First-principles data

[PBE+D3(BJ)] ordered In0.5Ga0.5S (P-6m2): hole mass (harmonic mean over directions) = 0.351 m_e
[PBEsol] Ni7CoSiGe7 (Cm), ε_biax = +2.25% in the (100) plane, all other strains zero: computed band gap = 0.0 eV